Q: What does r²SCAN give for O at the Σ9 (221)[1-10] symmetric tilt grain boundary in bcc Mo (most stable interstitial site, one solute atom per 0.89 nm²) (remark: this method missed its lab check)?
A: The impurity segregation energy, bulk Mo interstitial site as zero (negative = exothermic segregation) is -2.85 eV.